Task: estimate the DFT-r2SCAN result for tetragonal CrTh<sub>2</sub>N<sub>4</sub> (space group I4/mmm).
Answer: density 10.41 g/cm³, energy above competing phases 14 meV/atom, cohesive energy 6.45 eV/atom and states at Fermi level 0.15 per eV per atom

Task: estimate the DFT-r2SCAN result for orthorhombic LiCr<sub>4</sub>AlC<sub>2</sub> (space group Pmma).
Answer: density 4.76 g/cm³, energy above competing phases 120 meV/atom, cohesive energy 4.27 eV/atom and states at Fermi level 0.38 per eV per atom

Q: What does r2SCAN+U give for HfMoO4 (space group P21/c)?
A: The density is 8.77 g/cm³ and the energy above competing phases is 53 meV/atom.

Task: estimate the DFT-r2SCAN result for cubic In<sub>3</sub>MoO<sub>6</sub> (space group Ia-3).
Answer: density 6.91 g/cm³, energy above competing phases 67 meV/atom and cohesive energy 4.79 eV/atom

Task: estimate the DFT-r2SCAN result for MoGa2Si (space group P21/c).
Answer: density 5.94 g/cm³, energy above competing phases 265 meV/atom, cohesive energy 4.02 eV/atom and states at Fermi level 0.29 per eV per atom

Q: What does DFT-r2SCAN give for hexagonal ScZrVFe<sub>3</sub> (space group P6<sub>3</sub>mc)?
A: The density is 6.44 g/cm³, the energy above competing phases is 25 meV/atom, the cohesive energy is 4.87 eV/atom and the states at Fermi level is 0.58 per eV per atom.

Q: What does r2SCAN+rVV10 give for orthorhombic Pd<sub>2</sub>SnBi<sub>2</sub> (space group Pnnm)?
A: The density is 10.82 g/cm³, the energy above competing phases is 24 meV/atom, the cohesive energy is 3.81 eV/atom and the states at Fermi level is 0.40 per eV per atom.

Q: What does DFT-r2SCAN give for tetragonal Mo<sub>3</sub>Mn<sub>8</sub>In (space group P-4m2)?
A: The density is 8.11 g/cm³, the energy above competing phases is 147 meV/atom, the cohesive energy is 3.62 eV/atom and the states at Fermi level is 0.72 per eV per atom.

Q: What does r2SCAN+U+rVV10 give for monoclinic TiCF<sub>7</sub> (space group P2)?
A: The density is 2.65 g/cm³ and the energy above competing phases is 32 meV/atom.

Task: estimate the DFT-r2SCAN result for cubic AlB (space group Im-3).
Answer: density 2.06 g/cm³, energy above competing phases 360 meV/atom, cohesive energy 4.58 eV/atom and states at Fermi level 0.67 per eV per atom

Task: estimate the DFT-r2SCAN result for tetragonal MnFeAl (space group P4/mmm).
Answer: density 5.77 g/cm³, energy above competing phases 93 meV/atom, cohesive energy 3.97 eV/atom and states at Fermi level 0.65 per eV per atom

Q: What does r2SCAN+rVV10 give for orthorhombic MgSi<sub>2</sub>Se<sub>5</sub> (space group Pmma)?
A: The density is 3.97 g/cm³ and the cohesive energy is 3.84 eV/atom.

Task: estimate the r2SCAN+U result for orthorhombic La<sub>2</sub>VO<sub>5</sub> (space group P2<sub>1</sub>2<sub>1</sub>2<sub>1</sub>).
Answer: density 6.44 g/cm³ and energy above competing phases 59 meV/atom

Q: What does r2SCAN+U give for Ni2O (space group Pn-3m)?
A: The density is 6.25 g/cm³.

Task: estimate the DFT-r2SCAN result for orthorhombic Sr<sub>3</sub>CoNbN<sub>4</sub> (space group Pnna).
Answer: density 5.07 g/cm³, energy above competing phases 133 meV/atom and cohesive energy 4.89 eV/atom

Task: estimate the DFT-r2SCAN result for rhombohedral NaAuF<sub>2</sub> (space group R-3m).
Answer: density 7.17 g/cm³ and cohesive energy 3.45 eV/atom